Relaxed structures from a DFT study of the reaction Si-H* + Si(OEt)4 → Si-OEt* + SiH(OEt)3 (ligand's swap with surface hydrogen) on Si(100)-(2×1), with one H on each dimer atom

They can include metastable forms, forms that only their symmetry keeps from distorting, and reference structures, such as a clean host or a free molecule. Many lattices were held, and may come from another functional. Learned potentials proposed many of the starting structures, and made any amorphous part.

A slab (8 C, 44 H, 4 O and 57 Si atoms), relaxed in r2SCAN+rVV10 with the first 32 atoms held:
113
Lattice="10.8715 0 0 0 10.8715 0 0 0 30" pbc="T T F"
H 0.806 0.806 6.006
H 6.239 0.804 6
H 1.912 1.912 6.006
H 7.35 1.914 6
H 3.524 3.524 6.006
H 8.957 3.522 6
H 4.63 4.63 6.006
H 10.068 4.632 6
H 0.804 6.239 6
H 6.242 6.242 6.006
H 7.348 7.348 6.006
H 1.914 7.35 6
H 3.522 8.957 6
H 8.959 8.959 6.006
H 4.632 10.068 6
H 10.066 10.066 6.006
Si 0 0 6.928
Si 5.436 0 6.928
Si 2.718 2.718 6.928
Si 8.154 2.718 6.928
Si 0 5.436 6.928
Si 5.436 5.436 6.928
Si 2.718 8.154 6.928
Si 8.154 8.154 6.928
Si 4.077 1.359 8.287
Si 9.513 1.359 8.287
Si 1.359 4.077 8.287
Si 6.795 4.077 8.287
Si 4.077 6.795 8.287
Si 9.513 6.795 8.287
Si 1.359 9.513 8.287
Si 6.795 9.513 8.287
Si 8.129 0.023 9.642
Si 5.459 2.694 9.642
Si 10.85 2.742 9.642
Si 8.178 5.413 9.642
Si 2.694 5.459 9.642
Si 0.023 8.131 9.643
Si 5.414 8.178 9.642
Si 2.742 10.849 9.642
Si 1.362 1.361 10.915
Si 4.076 4.075 10.915
Si 6.797 6.796 10.914
Si 9.509 9.511 10.915
Si 6.794 1.359 11.084
Si 9.513 4.077 11.082
Si 1.359 6.795 11.082
Si 4.078 9.514 11.082
Si 10.868 0.004 12.223
Si 2.722 2.716 12.234
Si 5.434 5.438 12.224
Si 8.153 8.152 12.234
Si 8.154 2.718 12.482
Si -0.001 5.436 12.484
Si 2.72 8.153 12.48
Si 5.437 10.869 12.486
Si 9.587 1.281 13.721
Si 4.005 1.434 13.73
Si 1.437 4.001 13.722
Si 6.716 4.155 13.713
Si 4.157 6.719 13.72
Si 9.436 6.87 13.728
Si 6.871 9.433 13.726
Si 1.279 9.589 13.706
Si 2.203 0.503 14.929
Si 0.507 2.21 14.935
Si 4.934 3.23 14.94
Si 3.227 4.93 14.938
Si 7.64 5.94 14.937
Si 5.94 7.647 14.947
Si 10.368 8.666 14.934
Si 8.659 10.364 14.939
H 2.557 0.11 16.322
H 0.143 2.589 16.333
H 5.328 2.871 16.334
H 2.852 5.308 16.334
H 8.009 5.543 16.327
H 5.557 8.018 16.34
H 10.766 8.295 16.325
H 8.283 10.731 16.329
H 7.82 2.447 17.083
H 8.42 8.098 17.355
H 4.121 9.786 17.681
H 4.154 1.426 17.838
H 9.169 1.657 17.922
H 9.435 4.142 17.947
C 8.304 2.316 18.061
O 5.992 10.352 18.218
C 8.189 7.904 18.407
H 7.104 7.93 18.523
C 4.595 10.3 18.523
C 8.731 3.651 18.625
C 3.991 0.802 18.72
H 8.546 6.899 18.653
H 7.866 4.305 18.758
H 2.913 0.717 18.887
O 8.554 10.269 18.924
O 7.373 1.71 18.959
Si 7.123 0.123 19.192
H 9.958 8.838 19.206
C 8.871 8.926 19.291
H 4.449 9.687 19.42
H 4.433 1.302 19.586
H 9.218 3.518 19.595
H 8.604 8.762 20.344
O 6.585 10.779 20.714
H 6.467 2.495 21.48
H 8.267 0.768 21.593
C 7.226 0.515 21.839
C 6.472 1.751 22.279
H 5.439 1.496 22.527
H 7.248 10.638 22.637
H 6.942 2.19 23.163

A slab (8 C, 44 H, 4 O and 57 Si atoms), relaxed in r2SCAN+rVV10 with the first 32 atoms held:
113
Lattice="10.8715 0 0 0 10.8715 0 0 0 30" pbc="T T F"
H 0.806 0.806 6.006
H 6.239 0.804 6
H 1.912 1.912 6.006
H 7.35 1.914 6
H 3.524 3.524 6.006
H 8.957 3.522 6
H 4.63 4.63 6.006
H 10.068 4.632 6
H 0.804 6.239 6
H 6.242 6.242 6.006
H 7.348 7.348 6.006
H 1.914 7.35 6
H 3.522 8.957 6
H 8.959 8.959 6.006
H 4.632 10.068 6
H 10.066 10.066 6.006
Si 0 0 6.928
Si 5.436 0 6.928
Si 2.718 2.718 6.928
Si 8.154 2.718 6.928
Si 0 5.436 6.928
Si 5.436 5.436 6.928
Si 2.718 8.154 6.928
Si 8.154 8.154 6.928
Si 4.077 1.359 8.287
Si 9.513 1.359 8.287
Si 1.359 4.077 8.287
Si 6.795 4.077 8.287
Si 4.077 6.795 8.287
Si 9.513 6.795 8.287
Si 1.359 9.513 8.287
Si 6.795 9.513 8.287
Si 8.123 0.031 9.638
Si 5.462 2.692 9.646
Si 10.848 2.738 9.638
Si 8.175 5.413 9.65
Si 2.702 5.452 9.638
Si 0.021 8.133 9.639
Si 5.416 8.177 9.639
Si 2.743 10.85 9.65
Si 1.355 1.366 10.919
Si 4.08 4.072 10.92
Si 6.79 6.801 10.923
Si 9.501 9.52 10.901
Si 6.793 1.356 11.096
Si 9.503 4.053 11.082
Si 1.367 6.792 11.063
Si 4.104 9.523 11.085
Si 10.848 0.008 12.219
Si 2.728 2.708 12.239
Si 5.441 5.428 12.237
Si 8.139 8.184 12.23
Si 0.006 5.416 12.442
Si 2.744 8.148 12.447
Si 5.454 0.004 12.524
Si 8.145 2.7 12.513
Si 9.438 6.851 13.64
Si 1.304 9.589 13.64
Si 1.433 4.005 13.706
Si 6.708 4.143 13.747
Si 4.157 6.723 13.716
Si 9.576 1.257 13.769
Si 4.008 1.437 13.753
Si 6.892 9.448 13.793
Si 10.449 8.579 14.838
Si 2.184 0.496 14.899
Si 0.512 2.212 14.92
Si 3.208 4.946 14.93
Si 7.663 5.961 14.895
Si 5.948 7.636 14.947
Si 4.901 3.241 14.97
Si 8.733 10.298 15.025
H 7.176 1.092 15.877
H 0.092 8.075 16.145
H 2.448 0.082 16.298
H 0.167 2.574 16.328
H 2.814 5.335 16.318
H 8.099 5.667 16.287
H 5.217 2.9 16.381
H 8.133 3.051 16.389
H 5.594 7.95 16.361
O 8.535 10.479 16.751
O 5.492 0.005 16.898
H 8.913 7.821 17.245
H 3.867 9.687 17.154
H 10.445 9.847 17.243
Si 6.965 0.63 17.333
C 7.83 3.257 17.43
H 7.072 4.049 17.391
C 9.459 9.856 17.711
H 9.484 4.593 17.829
C 4.563 10.25 17.786
H 3.33 1.142 17.979
O 7.254 2.113 18.015
C 8.998 8.481 18.113
H 9.772 2.912 18.303
C 9.017 3.702 18.259
H 5.083 9.538 18.433
C 3.824 0.405 18.618
H 8.028 8.54 18.606
H 9.499 10.537 18.559
H 9.728 8.035 18.796
O 7.063 10.693 18.807
H 3.062 10.792 19.239
H 4.518 0.932 19.274
H 8.701 3.932 19.28
H 8.419 1.025 19.822
C 7.674 0.241 20.011
H 8.2 10.242 20.433
H 6.19 1.67 20.64
C 6.66 0.756 21.011
H 5.883 0.009 21.193
H 7.151 0.983 21.962

A slab (8 C, 44 H, 4 O and 57 Si atoms), relaxed in r2SCAN+rVV10 with the first 32 atoms held:
113
Lattice="10.8715 0 0 0 10.8715 0 0 0 30" pbc="T T F"
H 0.806 0.806 6.006
H 6.239 0.804 6
H 1.912 1.912 6.006
H 7.35 1.914 6
H 3.524 3.524 6.006
H 8.957 3.522 6
H 4.63 4.63 6.006
H 10.068 4.632 6
H 0.804 6.239 6
H 6.242 6.242 6.006
H 7.348 7.348 6.006
H 1.914 7.35 6
H 3.522 8.957 6
H 8.959 8.959 6.006
H 4.632 10.068 6
H 10.066 10.066 6.006
Si 0 0 6.928
Si 5.436 0 6.928
Si 2.718 2.718 6.928
Si 8.154 2.718 6.928
Si 0 5.436 6.928
Si 5.436 5.436 6.928
Si 2.718 8.154 6.928
Si 8.154 8.154 6.928
Si 4.077 1.359 8.287
Si 9.513 1.359 8.287
Si 1.359 4.077 8.287
Si 6.795 4.077 8.287
Si 4.077 6.795 8.287
Si 9.513 6.795 8.287
Si 1.359 9.513 8.287
Si 6.795 9.513 8.287
Si 8.13 0.024 9.643
Si 5.46 2.694 9.644
Si 10.848 2.741 9.64
Si 8.177 5.415 9.643
Si 2.696 5.458 9.642
Si 0.024 8.13 9.644
Si 5.413 8.178 9.64
Si 2.739 10.85 9.643
Si 1.353 1.358 10.917
Si 4.077 4.075 10.917
Si 6.797 6.802 10.915
Si 9.512 9.512 10.916
Si 6.797 1.359 11.085
Si 9.511 4.073 11.079
Si 1.362 6.793 11.083
Si 4.079 9.513 11.078
Si 2.714 2.715 12.229
Si 5.44 5.439 12.224
Si 8.154 8.16 12.237
Si 10.868 10.868 12.235
Si 8.159 2.716 12.485
Si 0.001 5.428 12.477
Si 2.727 8.152 12.478
Si 5.435 10.87 12.482
Si 9.584 1.275 13.734
Si 3.998 1.433 13.718
Si 1.434 3.997 13.723
Si 6.72 4.155 13.714
Si 4.16 6.718 13.72
Si 9.44 6.864 13.712
Si 6.866 9.44 13.735
Si 1.29 9.582 13.714
Si 2.212 0.499 14.938
Si 0.509 2.205 14.942
Si 4.925 3.23 14.919
Si 3.226 4.93 14.932
Si 7.652 5.94 14.935
Si 5.946 7.642 14.948
Si 10.381 8.644 14.923
Si 8.658 10.349 14.964
H 2.585 0.108 16.331
H 0.138 2.584 16.339
H 5.288 2.852 16.308
H 2.858 5.303 16.331
H 8.046 5.56 16.325
H 5.563 8.01 16.344
H 10.767 8.249 16.313
O 8.205 10.702 16.511
H 10.168 10.635 17.223
H 2.849 2.326 17.602
C 9.14 10.767 17.595
H 7.398 2.557 17.735
H 6.01 4.772 17.704
H 9.076 0.9 18.028
H 8.863 8.714 18.178
O 5.245 1.493 18.384
H 6.713 6.984 18.63
C 8.801 9.713 18.62
C 3.002 2.353 18.685
C 5.916 4.989 18.778
H 3.664 0.305 18.855
Si 6.518 2.352 18.904
H 3.337 3.356 18.961
H 4.886 5.321 18.954
H 7.925 5.739 18.981
H 7.791 9.873 19.002
C 4.021 1.312 19.098
H 2.04 2.163 19.17
C 6.9 6.061 19.186
H 9.5 9.76 19.461
O 6.135 3.805 19.55
O 7.242 1.496 20.088
H 4.2 1.349 20.18
H 8.827 2.84 20.269
H 6.812 6.273 20.255
C 8.347 2.022 20.826
H 9.081 1.214 20.921
H 7.181 3.32 22.081
C 7.9 2.506 22.187
H 7.427 1.692 22.742
H 8.757 2.866 22.765

A slab (8 C, 44 H, 4 O and 57 Si atoms), relaxed in r2SCAN+rVV10 with the first 32 atoms held:
113
Lattice="10.8715 0 0 0 10.8715 0 0 0 30" pbc="T T F"
H 0.806 0.806 6.005
H 6.239 0.804 6
H 1.912 1.912 6.005
H 7.35 1.914 6
H 3.524 3.524 6.005
H 8.957 3.522 6
H 4.63 4.63 6.005
H 10.068 4.632 6
H 0.804 6.239 6
H 6.242 6.242 6.005
H 7.348 7.348 6.005
H 1.914 7.35 6
H 3.522 8.957 6
H 8.959 8.959 6.005
H 4.632 10.068 6
H 10.066 10.066 6.005
Si 0 0 6.928
Si 5.436 0 6.928
Si 2.718 2.718 6.928
Si 8.154 2.718 6.928
Si 0 5.436 6.928
Si 5.436 5.436 6.928
Si 2.718 8.154 6.928
Si 8.154 8.154 6.928
Si 4.077 1.359 8.287
Si 9.513 1.359 8.287
Si 1.359 4.077 8.287
Si 6.795 4.077 8.287
Si 4.077 6.795 8.287
Si 9.513 6.795 8.287
Si 1.359 9.513 8.287
Si 6.795 9.513 8.287
Si 8.13 0.023 9.642
Si 5.46 2.693 9.641
Si 10.849 2.741 9.643
Si 8.177 5.412 9.641
Si 2.695 5.459 9.641
Si 0.022 8.132 9.642
Si 5.413 8.177 9.643
Si 2.741 10.848 9.642
Si 1.36 1.359 10.916
Si 4.077 4.075 10.912
Si 6.796 6.793 10.915
Si 9.51 9.513 10.916
Si 6.794 1.358 11.082
Si 9.511 4.076 11.082
Si 1.36 6.798 11.08
Si 4.076 9.513 11.083
Si 10.868 0.003 12.229
Si 2.723 2.717 12.229
Si 5.436 5.432 12.226
Si 8.153 8.152 12.23
Si 5.434 0 12.484
Si 8.151 2.717 12.483
Si 0.002 5.438 12.477
Si 2.717 8.155 12.483
Si 9.584 1.282 13.724
Si 4.004 1.438 13.728
Si 1.44 4.005 13.712
Si 6.714 4.15 13.722
Si 4.153 6.714 13.717
Si 9.441 6.873 13.72
Si 6.871 9.435 13.72
Si 1.278 9.591 13.72
Si 2.2 0.516 14.93
Si 0.506 2.221 14.926
Si 3.226 4.928 14.939
Si 7.65 5.939 14.93
Si 5.948 7.635 14.929
Si 10.36 8.666 14.941
Si 8.654 10.365 14.94
Si 4.931 3.226 14.953
H 2.547 0.157 16.334
H 0.16 2.608 16.324
H 5.311 2.853 16.347
H 2.843 5.313 16.331
H 8.02 5.575 16.329
H 5.577 7.977 16.332
H 10.743 8.288 16.335
H 8.267 10.728 16.329
H 8.02 2.93 16.647
H 5.845 10.051 17.34
H 3.536 9.106 17.425
H 4.655 0.474 17.548
H 9.11 1.833 17.507
C 8.301 2.559 17.642
H 8.346 8.182 17.745
C 5.094 10.463 18.03
H 9.598 4.22 18.081
O 7.15 1.901 18.171
C 4.036 9.432 18.341
C 8.746 3.7 18.53
H 7.934 4.421 18.665
C 8.096 8.211 18.81
H 4.481 8.555 18.819
O 8.419 10.613 18.834
H 7.009 8.281 18.907
H 3.284 9.847 19.017
O 5.723 10.866 19.25
Si 7.186 0.705 19.272
H 8.423 7.272 19.265
H 9.862 9.298 19.407
H 9.045 3.329 19.514
C 8.773 9.389 19.479
H 5.707 3.208 20.287
H 8.514 9.437 20.545
O 7.445 1.163 20.809
C 6.115 3.148 21.3
H 7.01 3.773 21.344
H 5.543 1.091 21.624
C 6.443 1.716 21.667
H 5.374 3.555 21.994
H 6.846 1.661 22.682

A slab (8 C, 44 H, 4 O and 57 Si atoms), relaxed in r2SCAN+rVV10 with the first 32 atoms held:
113
Lattice="10.8715 0 0 0 10.8715 0 0 0 30" pbc="T T F"
H 0.806 0.806 6.005
H 6.239 0.804 6
H 1.912 1.912 6.005
H 7.35 1.914 6
H 3.524 3.524 6.005
H 8.957 3.522 6
H 4.63 4.63 6.005
H 10.068 4.632 6
H 0.804 6.239 6
H 6.242 6.242 6.005
H 7.348 7.348 6.005
H 1.914 7.35 6
H 3.522 8.957 6
H 8.959 8.959 6.005
H 4.632 10.068 6
H 10.066 10.066 6.005
Si 0 0 6.928
Si 5.436 0 6.928
Si 2.718 2.718 6.928
Si 8.154 2.718 6.928
Si 0 5.436 6.928
Si 5.436 5.436 6.928
Si 2.718 8.154 6.928
Si 8.154 8.154 6.928
Si 4.077 1.359 8.287
Si 9.513 1.359 8.287
Si 1.359 4.077 8.287
Si 6.795 4.077 8.287
Si 4.077 6.795 8.287
Si 9.513 6.795 8.287
Si 1.359 9.513 8.287
Si 6.795 9.513 8.287
Si 8.13 0.023 9.642
Si 5.46 2.693 9.641
Si 10.849 2.741 9.643
Si 8.178 5.412 9.642
Si 2.695 5.459 9.642
Si 0.022 8.131 9.642
Si 5.413 8.177 9.643
Si 2.741 10.848 9.642
Si 1.361 1.36 10.916
Si 4.077 4.074 10.912
Si 6.796 6.793 10.915
Si 9.511 9.513 10.916
Si 6.794 1.358 11.083
Si 9.512 4.076 11.083
Si 1.36 6.797 11.08
Si 4.077 9.513 11.083
Si 10.87 0.002 12.228
Si 2.722 2.717 12.23
Si 5.437 5.431 12.226
Si 8.153 8.153 12.231
Si 5.435 0 12.485
Si 8.152 2.717 12.483
Si 0.002 5.438 12.479
Si 2.718 8.154 12.483
Si 9.586 1.282 13.722
Si 4.003 1.438 13.728
Si 1.439 4.005 13.716
Si 6.715 4.149 13.722
Si 4.154 6.713 13.716
Si 9.441 6.873 13.722
Si 6.871 9.435 13.723
Si 1.279 9.591 13.72
Si 2.201 0.515 14.932
Si 0.505 2.219 14.93
Si 3.228 4.928 14.94
Si 7.65 5.938 14.931
Si 5.947 7.635 14.93
Si 10.361 8.667 14.941
Si 8.655 10.368 14.942
Si 4.931 3.224 14.952
H 2.553 0.151 16.335
H 0.149 2.602 16.328
H 5.311 2.848 16.346
H 2.848 5.313 16.332
H 8.02 5.57 16.33
H 5.572 7.977 16.331
H 10.747 8.29 16.335
H 8.272 10.736 16.332
H 7.979 2.901 16.729
H 5.806 10.029 17.376
H 3.499 9.072 17.481
H 4.612 0.435 17.647
H 9.096 1.874 17.639
C 8.246 2.559 17.738
H 8.359 8.162 17.707
C 5.067 10.413 18.093
O 7.114 1.85 18.243
H 9.438 4.293 18.196
C 4.022 9.366 18.395
C 8.598 3.735 18.623
H 7.745 4.412 18.717
C 8.096 8.159 18.77
H 4.484 8.473 18.827
O 8.408 10.558 18.85
H 7.008 8.219 18.856
H 3.288 9.752 19.106
H 8.425 7.208 19.201
Si 7.176 0.636 19.322
O 5.719 10.785 19.311
H 9.849 9.238 19.422
C 8.759 9.323 19.477
H 8.881 3.393 19.622
H 5.404 2.811 20.389
H 8.481 9.347 20.539
O 7.458 1.067 20.862
H 6.676 3.619 21.321
C 5.886 2.866 21.369
H 5.651 0.77 21.823
C 6.449 1.519 21.77
H 5.139 3.193 22.098
H 6.927 1.577 22.752

A slab (8 C, 44 H, 4 O and 57 Si atoms), relaxed in r2SCAN+rVV10 with the first 32 atoms held:
113
Lattice="10.8715 0 0 0 10.8715 0 0 0 30" pbc="T T F"
H 0.806 0.806 6.005
H 6.239 0.804 6
H 1.912 1.912 6.005
H 7.35 1.914 6
H 3.524 3.524 6.005
H 8.957 3.522 6
H 4.63 4.63 6.005
H 10.068 4.632 6
H 0.804 6.239 6
H 6.242 6.242 6.005
H 7.348 7.348 6.005
H 1.914 7.35 6
H 3.522 8.957 6
H 8.959 8.959 6.005
H 4.632 10.068 6
H 10.066 10.066 6.005
Si 0 0 6.928
Si 5.436 0 6.928
Si 2.718 2.718 6.928
Si 8.154 2.718 6.928
Si 0 5.436 6.928
Si 5.436 5.436 6.928
Si 2.718 8.154 6.928
Si 8.154 8.154 6.928
Si 4.077 1.359 8.287
Si 9.513 1.359 8.287
Si 1.359 4.077 8.287
Si 6.795 4.077 8.287
Si 4.077 6.795 8.287
Si 9.513 6.795 8.287
Si 1.359 9.513 8.287
Si 6.795 9.513 8.287
Si 8.13 0.023 9.642
Si 5.46 2.693 9.641
Si 10.849 2.741 9.643
Si 8.178 5.412 9.642
Si 2.695 5.458 9.641
Si 0.022 8.132 9.642
Si 5.414 8.177 9.643
Si 2.741 10.848 9.642
Si 1.36 1.36 10.916
Si 4.077 4.073 10.911
Si 6.797 6.794 10.916
Si 9.51 9.513 10.916
Si 6.795 1.358 11.083
Si 9.512 4.075 11.083
Si 1.359 6.796 11.079
Si 4.078 9.513 11.083
Si 10.868 0.004 12.227
Si 2.722 2.717 12.231
Si 5.436 5.43 12.223
Si 8.154 8.153 12.232
Si 5.436 0 12.486
Si 8.152 2.716 12.484
Si 0.002 5.437 12.479
Si 2.718 8.154 12.48
Si 9.586 1.281 13.725
Si 4.004 1.438 13.729
Si 1.44 4.004 13.716
Si 6.714 4.15 13.721
Si 4.153 6.712 13.711
Si 9.44 6.872 13.722
Si 6.873 9.437 13.726
Si 1.281 9.592 13.715
Si 2.203 0.513 14.932
Si 0.507 2.218 14.931
Si 3.228 4.929 14.939
Si 7.648 5.939 14.931
Si 5.943 7.635 14.925
Si 10.368 8.665 14.937
Si 8.66 10.365 14.948
Si 4.932 3.225 14.954
H 2.555 0.143 16.333
H 0.15 2.603 16.328
H 5.314 2.85 16.347
H 2.847 5.317 16.33
H 8.017 5.566 16.328
H 5.55 7.982 16.319
H 10.763 8.288 16.327
H 8.279 10.732 16.34
H 8.071 2.771 16.702
H 5.752 10.06 17.379
H 8.534 8.234 17.528
H 3.48 9.029 17.524
H 4.533 0.414 17.747
H 9.151 1.839 17.747
C 8.264 2.485 17.745
C 5.029 10.39 18.14
O 7.124 1.742 18.18
H 9.334 4.288 18.225
H 6.945 8.217 18.316
C 4.025 9.301 18.432
C 8.018 8.106 18.484
C 8.484 3.711 18.604
H 7.596 4.35 18.587
H 8.206 7.089 18.841
H 4.522 8.406 18.815
O 8.372 10.452 18.997
H 3.304 9.64 19.181
Si 7.154 0.612 19.341
O 5.709 10.738 19.351
C 8.514 9.12 19.491
H 8.683 3.427 19.639
H 9.579 8.969 19.696
H 7.974 8.999 20.44
O 7.383 1.318 20.786
H 8.75 0.057 21.7
C 7.889 0.688 21.959
H 6.438 9.955 22.025
H 8.256 1.489 22.608
C 6.82 10.754 22.667
H 5.979 0.523 22.937
H 7.224 10.304 23.578

A slab (8 C, 44 H, 4 O and 57 Si atoms), relaxed in r2SCAN+rVV10 with the first 32 atoms held:
113
Lattice="10.8715 0 0 0 10.8715 0 0 0 30" pbc="T T F"
H 0.806 0.806 6.006
H 6.239 0.804 6
H 1.912 1.912 6.006
H 7.35 1.914 6
H 3.524 3.524 6.006
H 8.957 3.522 6
H 4.63 4.63 6.006
H 10.068 4.632 6
H 0.804 6.239 6
H 6.242 6.242 6.006
H 7.348 7.348 6.006
H 1.914 7.35 6
H 3.522 8.957 6
H 8.959 8.959 6.006
H 4.632 10.068 6
H 10.066 10.066 6.006
Si 0 0 6.928
Si 5.436 0 6.928
Si 2.718 2.718 6.928
Si 8.154 2.718 6.928
Si 0 5.436 6.928
Si 5.436 5.436 6.928
Si 2.718 8.154 6.928
Si 8.154 8.154 6.928
Si 4.077 1.359 8.287
Si 9.513 1.359 8.287
Si 1.359 4.077 8.287
Si 6.795 4.077 8.287
Si 4.077 6.795 8.287
Si 9.513 6.795 8.287
Si 1.359 9.513 8.287
Si 6.795 9.513 8.287
Si 8.13 0.023 9.642
Si 5.46 2.693 9.642
Si 10.849 2.741 9.644
Si 8.178 5.411 9.642
Si 2.696 5.458 9.642
Si 0.023 8.131 9.642
Si 5.414 8.177 9.644
Si 2.741 10.848 9.643
Si 1.36 1.358 10.918
Si 4.078 4.074 10.914
Si 6.796 6.792 10.916
Si 9.511 9.512 10.916
Si 6.794 1.357 11.083
Si 9.511 4.075 11.084
Si 1.361 6.796 11.081
Si 4.076 9.512 11.084
Si 10.868 0.001 12.231
Si 2.722 2.716 12.231
Si 5.437 5.43 12.228
Si 8.154 8.15 12.23
Si 8.151 2.715 12.484
Si 0.002 5.437 12.479
Si 2.718 8.153 12.486
Si 5.435 10.87 12.486
Si 9.584 1.28 13.724
Si 4.003 1.437 13.73
Si 1.439 4.004 13.716
Si 6.715 4.147 13.724
Si 4.154 6.712 13.719
Si 9.441 6.871 13.721
Si 6.872 9.433 13.722
Si 1.278 9.589 13.723
Si 2.199 0.516 14.932
Si 0.503 2.22 14.929
Si 3.227 4.927 14.942
Si 7.652 5.936 14.932
Si 5.95 7.632 14.931
Si 10.36 8.665 14.943
Si 8.654 10.365 14.942
Si 4.931 3.223 14.955
H 2.545 0.156 16.337
H 0.15 2.605 16.328
H 5.311 2.85 16.349
H 2.844 5.311 16.334
H 8.023 5.57 16.331
H 5.58 7.974 16.334
H 10.743 8.287 16.337
H 8.267 10.731 16.33
H 8.009 2.912 16.698
H 5.796 10.055 17.315
H 3.498 9.075 17.418
H 4.592 0.451 17.589
H 9.101 1.846 17.596
C 8.268 2.551 17.703
H 8.368 8.155 17.719
C 5.053 10.432 18.033
O 7.117 1.865 18.198
H 9.505 4.246 18.179
C 4.017 9.375 18.332
C 8.652 3.706 18.602
H 7.818 4.406 18.704
C 8.101 8.174 18.779
H 4.485 8.488 18.767
O 8.398 10.577 18.833
H 7.012 8.235 18.86
H 3.277 9.756 19.041
H 8.427 7.232 19.231
Si 7.157 0.654 19.283
O 5.699 10.806 19.252
H 9.848 9.273 19.411
C 8.758 9.351 19.47
H 8.928 3.347 19.597
H 5.375 2.863 20.293
H 8.485 9.386 20.533
O 7.408 1.094 20.826
H 6.661 3.657 21.216
C 5.853 2.924 21.275
H 5.574 0.837 21.748
C 6.385 1.573 21.705
H 5.112 3.282 21.995
H 6.841 1.637 22.697

A slab (2 C, 28 H, 1 O and 56 Si atoms), relaxed in r2SCAN+rVV10 with the first 32 atoms held:
87
Lattice="10.8715 0 0 0 10.8715 0 0 0 30" pbc="T T F"
H 0.806 0.806 6.005
H 6.239 0.804 6
H 1.912 1.912 6.005
H 7.35 1.914 6
H 3.524 3.524 6.005
H 8.957 3.522 6
H 4.63 4.63 6.005
H 10.068 4.632 6
H 0.804 6.239 6
H 6.242 6.242 6.005
H 7.348 7.348 6.005
H 1.914 7.35 6
H 3.522 8.957 6
H 8.959 8.959 6.005
H 4.632 10.068 6
H 10.066 10.066 6.005
Si 0 0 6.928
Si 5.436 0 6.928
Si 2.718 2.718 6.928
Si 8.154 2.718 6.928
Si 0 5.436 6.928
Si 5.436 5.436 6.928
Si 2.718 8.154 6.928
Si 8.154 8.154 6.928
Si 4.077 1.359 8.287
Si 9.513 1.359 8.287
Si 1.359 4.077 8.287
Si 6.795 4.077 8.287
Si 4.077 6.795 8.287
Si 9.513 6.795 8.287
Si 1.359 9.513 8.287
Si 6.795 9.513 8.287
Si 8.131 0.023 9.643
Si 5.461 2.694 9.642
Si 10.847 2.74 9.642
Si 8.176 5.414 9.642
Si 2.695 5.458 9.641
Si 0.023 8.13 9.642
Si 5.414 8.177 9.641
Si 2.739 10.849 9.642
Si 1.354 1.356 10.917
Si 4.079 4.076 10.914
Si 6.798 6.798 10.918
Si 9.512 9.511 10.915
Si 6.796 1.359 11.084
Si 9.508 4.073 11.079
Si 1.359 6.794 11.08
Si 4.078 9.515 11.077
Si 2.717 2.716 12.224
Si 5.439 5.434 12.228
Si 8.157 8.157 12.236
Si 10.867 10.867 12.236
Si 8.155 2.714 12.489
Si 10.868 5.43 12.473
Si 2.724 8.154 12.474
Si 5.438 10.87 12.48
Si 9.583 1.275 13.737
Si 3.999 1.434 13.716
Si 1.432 3.998 13.711
Si 6.717 4.153 13.727
Si 4.157 6.722 13.715
Si 9.441 6.862 13.718
Si 6.874 9.444 13.729
Si 1.29 9.582 13.716
Si 2.212 0.503 14.935
Si 0.514 2.207 14.934
Si 4.908 3.238 14.928
Si 3.213 4.94 14.924
Si 7.647 5.945 14.941
Si 5.944 7.649 14.937
Si 10.391 8.635 14.934
Si 8.688 10.329 14.967
H 2.59 0.13 16.33
H 6.528 0.706 16.289
H 0.155 2.592 16.33
H 5.245 2.878 16.336
H 2.84 5.311 16.321
H 8.022 5.569 16.337
H 5.563 8.022 16.332
H 10.764 8.262 16.331
H 8.277 2.484 16.364
O 8.352 10.605 16.559
C 7.349 0.643 17.022
C 7.94 2.009 17.291
H 7.197 2.664 17.753
H 6.937 0.209 17.938
H 8.798 1.923 17.963

A slab (2 C, 28 H, 1 O and 56 Si atoms), relaxed in r2SCAN+rVV10 with the first 32 atoms held:
87
Lattice="10.8715 0 0 0 10.8715 0 0 0 30" pbc="T T F"
H 0.806 0.806 6.005
H 6.239 0.804 6
H 1.912 1.912 6.005
H 7.35 1.914 6
H 3.524 3.524 6.005
H 8.957 3.522 6
H 4.63 4.63 6.005
H 10.068 4.632 6
H 0.804 6.239 6
H 6.242 6.242 6.005
H 7.348 7.348 6.005
H 1.914 7.35 6
H 3.522 8.957 6
H 8.959 8.959 6.005
H 4.632 10.068 6
H 10.066 10.066 6.005
Si 0 0 6.928
Si 5.436 0 6.928
Si 2.718 2.718 6.928
Si 8.154 2.718 6.928
Si 0 5.436 6.928
Si 5.436 5.436 6.928
Si 2.718 8.154 6.928
Si 8.154 8.154 6.928
Si 4.077 1.359 8.287
Si 9.513 1.359 8.287
Si 1.359 4.077 8.287
Si 6.795 4.077 8.287
Si 4.077 6.795 8.287
Si 9.513 6.795 8.287
Si 1.359 9.513 8.287
Si 6.795 9.513 8.287
Si 8.13 0.023 9.643
Si 5.459 2.694 9.642
Si 10.848 2.74 9.642
Si 8.176 5.414 9.641
Si 2.695 5.458 9.642
Si 0.024 8.13 9.642
Si 5.414 8.178 9.642
Si 2.739 10.85 9.641
Si 1.357 1.357 10.918
Si 4.076 4.075 10.915
Si 6.798 6.798 10.917
Si 9.512 9.511 10.915
Si 6.795 1.36 11.082
Si 9.509 4.076 11.078
Si 1.36 6.795 11.082
Si 4.078 9.516 11.078
Si 2.717 2.716 12.231
Si 5.438 5.435 12.227
Si 8.158 8.155 12.235
Si 10.87 10.866 12.233
Si 5.437 -0.001 12.481
Si 8.155 2.718 12.482
Si 10.87 5.431 12.476
Si 2.724 8.155 12.477
Si 9.584 1.279 13.723
Si 4.002 1.436 13.724
Si 1.431 3.998 13.719
Si 6.718 4.155 13.722
Si 4.158 6.722 13.715
Si 9.442 6.864 13.721
Si 6.875 9.443 13.726
Si 1.29 9.585 13.719
Si 2.212 0.505 14.94
Si 0.506 2.206 14.938
Si 4.916 3.241 14.934
Si 3.216 4.94 14.928
Si 7.647 5.944 14.939
Si 5.945 7.648 14.937
Si 10.39 8.638 14.941
Si 8.692 10.337 14.951
H 2.591 0.13 16.334
H 6.391 0.539 16.29
H 0.13 2.581 16.332
H 5.266 2.887 16.342
H 2.844 5.316 16.324
H 8.02 5.563 16.333
H 5.564 8.019 16.332
H 10.762 8.269 16.338
H 7.649 1.784 16.421
O 8.326 10.697 16.523
C 7.325 0.806 16.811
C 7.102 0.866 18.302
H 6.338 1.611 18.539
H 6.771 10.766 18.677
H 8.028 1.139 18.813
